crystal, symmetry, case, functional, remark, result
Mg2InBi, Pmmn, "(100) surface, 10.6 Å film", DFT (r2SCAN), "doubtful: the cells may differ in a second way, such as a distortion that only some of them made, so their differences needn't come from the stated change", average nearest-neighbor distance 3.114 angstrom; extent of the slab's atomic coordinates along the surface normal 8.056 angstrom; shortest nearest-neighbor distance 3.081 angstrom
U3Fe2Si7, P2/m, "point defect La_U (next to 2 Fe and 12 Si), 1 in 6", DFT (PBEsol), -, substitution energy 0.52 eV
1T-TiTe2, P-3m1, "In substituting for Ti, 1 in 9", r²SCAN+D3(BJ), -, substitution energy 2.32 eV
Hf2RhAu3, P4mm, -, PET-OMat-S (machine-learned potential), -, atomic volume 18.0 Å³/atom